Computed values

| formula | theory | remark | minimum adsorbate–surface Al–Mo distance [Å] | length of the Al–Br bond in the adsorbed state [Å] |
|---|---|---|---|---|
| AlBr/Mo(110) | rev-vdW-DF2 | some starts fell apart, so it may be short-lived | 2.63 | 2.27 |